Crystal & Space group & Method & Result & experimental value \\
\hline
CdSnGe$_2$O$_7$ & C2, monoclinic & LDA & enthalpy of formation -1.86 eV per atom & - \\
W$_2$TeO$_9$ & Cm, monoclinic & HSEsol & calculated VBM–CBM gap 2.78 eV & - \\
β-Ge$_3$N$_4$ & P6$_3$/m, hexagonal & PBE & enthalpy of formation 0.02 eV per atom & Ge3N4 (phase not stated): formation enthalpy -0.101 eV/atom (298 K) \\
RhPtCu$_6$ & P$\bar{6}$m2, hexagonal & MACE-MPA-0 (machine-learned potential) & enthalpy of formation -0.04 eV per atom & - \\